Computed values

We ran rVV10 on GaSbSe2Te (space group Cm, #8) and found that its computed band gap is 0.00 eV.
We ran PBEsol on GaGeNaO4 (space group I-4, #82) and found that its computed band gap is 3.32 eV.
When AlBaPdSi2 (space group I-4m2, #119) (cell parameters taken from CaPdAlSi2) is calculated with HSE06, the computed band gap is 0.00 eV.
We ran BEEF-vdW on CoPtSi4 (space group P4/mmm, #123) (at a pressure of 9 GPa) and found that its computed band gap is 0.00 eV.
When Ga2InP3 (space group Cmc21, #36) is calculated with HSE06, the computed band gap is 2.02 eV.
When Ba2Nb2O7 (space group C2/m) (at 8 GPa) is calculated with LDA, the computed band gap is 2.54 eV.
When CHfTi2 (space group Cmmm, #65) is calculated with PBEsol+SOC, the computed band gap is 0.00 eV.
We ran rVV10 on 1T-MnSe2 (space group P-3m1) (+0.75% biaxial strain in the (0001) plane) and found that its computed band gap is 0.00 eV.